According to r2SCAN+rVV10, LuSeBr [Pmmn, #59] has a 5d orbital population per Lu atom (occupied states) of 1.8, a 4f orbital population per Lu atom (occupied states) of 14, a Lu 4f-band center vs. VBM (occupied states) of -4.19 eV, a 4p orbital population per Se atom (occupied states) of 4.7, a Se 4p-band center vs. VBM (occupied states) of -1.81 eV and a 4p orbital population per Br atom (occupied states) of 5.3.
According to r²SCAN, alpha-uranium oxide tetrafluoride has a 6d orbital population per U atom (occupied states) of 1.4, a U 6d-band center vs. VBM (occupied states) of -3.08 eV, a 5f orbital population per U atom (occupied states) of 2.4, a U 5f-band center vs. VBM (occupied states) of -1.62 eV, a 2p orbital population per O atom (occupied states) of 4.1 and an O 2p-band center vs. VBM (occupied states) of -1.24 eV.
At the r²SCAN level, Sc4RuTe [P21/m] shows a 5p orbital population per Te atom (occupied states) of 4.6 and a tellurium 5p band centre (filled states only, Fermi level at zero) of -4.60 eV.
At the r²SCAN level, Dy₂Ni₁₂P₇ [P6̄, #174] shows a 5d orbital population per Dy atom (occupied states) of 2.5, a dysprosium 5d band centre (filled states only, Fermi level at zero) of -3.69 eV, a 3d orbital population per Ni atom (occupied states) of 8.8, a nickel 3d band centre (filled states only, Fermi level at zero) of -2.47 eV, a 3p orbital population per P atom (occupied states) of 3.8 and a phosphorus 3p band centre (filled states only, Fermi level at zero) of -5.40 eV.
According to r²SCAN, Sc₄C₂S [Cmcm, #63] has a 3d orbital population per Sc atom (occupied states) of 1.8, a scandium 3d band centre (filled states only, Fermi level at zero) of -2.63 eV, a 2p orbital population per C atom (occupied states) of 3.5, a carbon 2p band centre (filled states only, Fermi level at zero) of -2.38 eV, a 3p orbital population per S atom (occupied states) of 4.8 and a sulfur 3p band centre (filled states only, Fermi level at zero) of -5.35 eV.
According to r²SCAN, Ba₂Ga₃Al₆ [P6̄2m, #189] has a 5p orbital population per Ba atom (occupied states) of 5.9, a barium 5p band centre (filled states only, Fermi level at zero) of -13.73 eV, a 4s orbital population per Ga atom (occupied states) of 1.2, a gallium 4s band centre (filled states only, Fermi level at zero) of -6.81 eV, a 4p orbital population per Ga atom (occupied states) of 2.6 and a gallium 4p band centre (filled states only, Fermi level at zero) of -3.08 eV.
At the r2SCAN+rVV10 level, SnBi₃ [Pmm2, #25] shows a 5s orbital population per Sn atom (occupied states) of 1.7, a tin 5s band centre (filled states only, Fermi level at zero) of -6.62 eV, a 5p orbital population per Sn atom (occupied states) of 2.4, a tin 5p band centre (filled states only, Fermi level at zero) of -2.51 eV, a 6s orbital population per Bi atom (occupied states) of 1.8 and a bismuth 6s band centre (filled states only, Fermi level at zero) of -10.79 eV.
At the r2SCAN+U+rVV10 level, K₄TlMn₃Br₁₂ [Im3̄m, #229] shows a 3p orbital population per K atom (occupied states) of 6.0, a K 3p-band center vs. VBM (occupied states) of -13.51 eV, a 6s orbital population per Tl atom (occupied states) of 1.6, a Tl 6s-band center vs. VBM (occupied states) of -4.58 eV, a 6p orbital population per Tl atom (occupied states) of 1.2 and a 3d orbital population per Mn atom (occupied states) of 5.2.
According to r2SCAN+rVV10, K₂ThI₆ [P3̄1m, #162] has a 3p orbital population per K atom (occupied states) of 6.0, a K 3p-band center vs. VBM (occupied states) of -12.45 eV, a 6d orbital population per Th atom (occupied states) of 2.3, a 5f orbital population per Th atom (occupied states) of 0.6, a Th 5f-band center vs. VBM (occupied states) of -0.62 eV and a 5p orbital population per I atom (occupied states) of 5.4.
At the r2SCAN+rVV10 level, anti-Th3P4-type Pr₄As₃ shows a 5d orbital population per Pr atom (occupied states) of 2.2, a 4s orbital population per As atom (occupied states) of 1.5, an arsenic 4s band centre (filled states only, Fermi level at zero) of -10.82 eV, a 4p orbital population per As atom (occupied states) of 3.7 and an arsenic 4p band centre (filled states only, Fermi level at zero) of -2.88 eV.
At the r2SCAN+rVV10 level, C₁₁H₉CdN₇O₄ [P1̄, #2] shows a 2p orbital population per N atom (occupied states) of 3.0, a N 2p-band center vs. VBM (occupied states) of -5.13 eV, a 1s orbital population per H atom (occupied states) of 0.7 and a H 1s-band center vs. VBM (occupied states) of -6.50 eV.
At the r2SCAN+rVV10 level, K₄SrCl₆ [R3̄c, #167] shows a 3p orbital population per K atom (occupied states) of 6.0, a K 3p-band center vs. VBM (occupied states) of -11.20 eV, a 3p orbital population per Cl atom (occupied states) of 5.8 and a Cl 3p-band center vs. VBM (occupied states) of -0.72 eV.
At the r²SCAN level, Ba₃Ag₂Sn₄ [C2/m, #12] shows a 5p orbital population per Sn atom (occupied states) of 3.5 and a tin 5p band centre (filled states only, Fermi level at zero) of -1.82 eV.
According to r²SCAN, BaTi5O11 [P21/c] has a 5p orbital population per Ba atom (occupied states) of 5.9, a Ba 5p-band center vs. VBM (occupied states) of -10.03 eV, a 3d orbital population per Ti atom (occupied states) of 1.9, a Ti 3d-band center vs. VBM (occupied states) of -3.01 eV, a 2p orbital population per O atom (occupied states) of 4.9 and an O 2p-band center vs. VBM (occupied states) of -2.15 eV.
According to r2SCAN+rVV10, KBaGaTe₃ [Cmcm, #63] has a 3p orbital population per K atom (occupied states) of 6.0, a K 3p-band center vs. VBM (occupied states) of -13.84 eV, a 5p orbital population per Ba atom (occupied states) of 6.0, a Ba 5p-band center vs. VBM (occupied states) of -13.01 eV, a 4s orbital population per Ga atom (occupied states) of 1.2 and a Ga 4s-band center vs. VBM (occupied states) of -6.58 eV.
According to r²SCAN, ordered Ba₂.₅Ca₀.₅Au₂ [C2/m, #12] has a 5p orbital population per Ba atom (occupied states) of 6.0, a barium 5p band centre (filled states only, Fermi level at zero) of -14.52 eV, a 5d orbital population per Au atom (occupied states) of 9.9 and a gold 5d band centre (filled states only, Fermi level at zero) of -4.83 eV.
At the r²SCAN level, La₃Cu₂Ga [Cmmm, #65] shows a 5d orbital population per La atom (occupied states) of 2.3, a lanthanum 5d band centre (filled states only, Fermi level at zero) of -1.88 eV, a 4f orbital population per La atom (occupied states) of 0.2, a lanthanum 4f band centre (filled states only, Fermi level at zero) of -1.32 eV, a 3d orbital population per Cu atom (occupied states) of 9.7 and a copper 3d band centre (filled states only, Fermi level at zero) of -3.01 eV.
At the r²SCAN level, Rb₂TaPo₃O₁₂ [R3̄m, #166] shows a 2p orbital population per O atom (occupied states) of 4.9 and an oxygen 2p band centre (filled states only, Fermi level at zero) of -3.08 eV.
At the r²SCAN level, CaCuF₆ [R3̄m, #166] shows a 3d orbital population per Cu atom (occupied states) of 8.6, a copper 3d band centre (filled states only, Fermi level at zero) of -4.40 eV, a 2p orbital population per F atom (occupied states) of 5.6 and a fluorine 2p band centre (filled states only, Fermi level at zero) of -2.51 eV.
At the r2SCAN+rVV10 level, RbNpI₂Br₆ [P1̄, #2] shows a 4p orbital population per Rb atom (occupied states) of 6.0, a Rb 4p-band center vs. VBM (occupied states) of -10.00 eV, a 6d orbital population per Np atom (occupied states) of 2.4, a 5f orbital population per Np atom (occupied states) of 3.8, a Np 5f-band center vs. VBM (occupied states) of -1.27 eV and a 5p orbital population per I atom (occupied states) of 5.0.
According to r2SCAN+rVV10, C₅H₆N₂ [P2₁2₁2₁, #19] has a 2p orbital population per C atom (occupied states) of 2.8, a C 2p-band center vs. VBM (occupied states) of -5.03 eV, a 1s orbital population per H atom (occupied states) of 0.6, a H 1s-band center vs. VBM (occupied states) of -6.39 eV, a 2p orbital population per N atom (occupied states) of 3.9 and a N 2p-band center vs. VBM (occupied states) of -4.45 eV.
At the r²SCAN level, Sr₂ZnS₃ [Pnma, #62] shows a 3d orbital population per Zn atom (occupied states) of 10, a Zn 3d-band center vs. VBM (occupied states) of -6.09 eV, a 3p orbital population per S atom (occupied states) of 5.4 and a S 3p-band center vs. VBM (occupied states) of -1.63 eV.
At the r²SCAN level, Rb₂Li₁₄Pb₃O₁₄ [Immm, #71] shows a 4p orbital population per Rb atom (occupied states) of 5.9, a Rb 4p-band center vs. VBM (occupied states) of -9.85 eV, a 6s orbital population per Pb atom (occupied states) of 1.0, a Pb 6s-band center vs. VBM (occupied states) of -6.37 eV, a 6p orbital population per Pb atom (occupied states) of 1.0 and a Pb 6p-band center vs. VBM (occupied states) of -2.79 eV.
According to r2SCAN+rVV10, C13H15N3O2 [P21/m] has a 2p orbital population per N atom (occupied states) of 3.3 and a N 2p-band center vs. VBM (occupied states) of -4.62 eV.